Simulation summary

r2SCAN+D3(BJ) run on orthorhombic STe2 [Fmmm] finished: mass density = 5.436 g/cm³, average nearest-neighbor distance = 2.745 Å, average distance from the Te site to its first coordination shell = 2.745 Å
DFT-LDA run on FeGeN2 [P63/mmc] finished: volume = 9.8 Å3/atom
GGA-PBEsol run on hexagonal LiCaP [P6_3/mmc] finished: directionally averaged hole effective mass (harmonic mean) = 0.252 m_0, Hill shear modulus = 44.42 GPa, Young's modulus (Voigt–Reuss–Hill average) = 104.3 GPa, elastic modulus C11 = 126.6 GPa, elastic modulus C12 = 27.73 GPa
optB88-vdW run on V2AlC MAX phase [P63/mmc], -3% uniaxial strain along [11-20] finished: electronic density of states near the Fermi level (within about 0.2 eV) = 0.572 states/eV per atom, energy difference ΔE with respect to the unstrained lattice = 10.08 meV/atom, tension-positive uniaxial stress = -9.149 GPa
optB88-vdW run on tetragonal AlIr2TiY [I-4m2] finished: calculated bandgap = 0.00 eV
SevenNet-0 (machine-learned potential) run on rhombohedral Ir3CoSb4Te4 [R3] finished: volume = 22.4 Å3/atom
PBE0-1/3 run on monoclinic Al3InAsSb3 [Cm] finished: calculated direct gap Eg,dir = 2.050 eV
r²SCAN run on orthorhombic Pt3SrO6 [Cmmm] finished: volume = 12.5 Å3/atom